| crystal | symmetry | system | functional | remark | result |
|---|---|---|---|---|---|
| SrAu3Si2 | Cmcm | elements: metals | r²SCAN+rVV10 | - | lowest formation energy of an A_B + B_A antisite defect pair 0.60 eV |
| Cu4Al7SiO16 | P2/m | - | r²SCAN+U | the magnetic order is undecided | largest site-resolved magnetic moment 0.58 μB; spontaneous magnetization 0.13 T; magnitude of the spin polarization at the Fermi level 100 %; min(E_non-FM) − E_FM 1 meV per magnetic atom |
| Ba3Ti2O7 | Fmm2 | - | HSE06 | - | calculated minimum direct band gap 4.17 eV; calculated E_g (with SOC) 3.99 eV; calculated density 6.00 g/cm³; signed distance to the hull of all other phases (positive above) 17 meV atom⁻¹ |
| PdAl35N36 | P3m1 | - | r²SCAN | - | largest site-resolved magnetic moment 1.10 μB; spontaneous magnetization 0.00 T; min(E_non-FM) − E_FM -13 meV per magnetic atom |
| stannite Cu2CdGeSe4 | I-42m | - | r²SCAN+rVV10 | - | V/N 22.8 Å^3/atom |
| Sc2V3O8 | P-1 | - | r²SCAN+U | - | net magnetic moment μ 0.00 μ_B/atom |
| Cd4OS3 | Pmn21 | - | DD-r²SCANH with spin-orbit coupling | - | calculated bandgap 2.29 eV |
| Mn2RuGe | F-43m | - | r²SCAN | - | V/N 13.5 Å^3/atom |
| Ca2Nb2O7 | Fd-3m | - | r²SCAN | - | net magnetic moment μ 0.00 μ_B/atom |
| AgZn2InTe4 | I-42m | (102)-oriented surface | the study of adsorption in HSE06+D4 (starting from r²SCAN+rVV10's structures) | - | E_ads of CO (HSE06+D4) -0.33 eV |
| Sr3PbI8 | P63mc | - | HSE06 | - | calculated bandgap 4.17 eV |
| CdTeI | C2/m | - | HSE06+D3 | - | ΔH_f -0.46 eV atom⁻¹ |
| TlHoTe2 | R-3m | - | HSE06 | 4f levels left out | calculated minimum direct band gap 1.98 eV; calculated E_g (with SOC) 0.85 eV |
| HfTaC | Pnma | (102)-oriented surface | r²SCAN | - | surface energy 2.84 J/m² |
| HgIn4Te3 | P-43m | - | r²SCAN+rVV10 | - | mean surface energy of the equilibrium morphology 0.326 J/m²; flatness of the Wulff polyhedron 1; elongation of the Wulff shape 1; sphericity (Wulff construction) 0.93; 5 nm particle formation energy -0.111 eV atom⁻¹ |
| Na2Ti2As2O | I4/mmm | - | r²SCAN | - | calculated bandgap 0.18 eV |